Crystal; Symmetry; Case; Theory; Result; experiment
TiRu2NiAl2; #65; constrained to the TiRu2RhAl2 lattice; DFT-r2SCAN; "mean NN distance 2.572 Å; average distance from the Ni site to its 8 nearest neighbors 2.602 Å"; -
Zr6CuIn; #200; -; WC; near-Fermi-level density of states (DOS, window half-width ≈ 0.2 eV) 0.927 states/eV per atom; -
CsH2N; #11; -; DFT-r2SCAN; "lattice parameter along the a axis 5.133 Å; b 4.226 Å; lattice parameter c 6.717 Å; density ρ 3.453 g/cm³; mean NN distance 1.538 Å; angle between the a and c axes of the conventional cell 100.5 deg"; CsH2N (tetragonal, P4/nmm): density 3.7 g/cm³ (298 K)
LiSrAs; P63/mmc; -; DFT-r2SCAN; ΔEf -1.2 eV per atom; -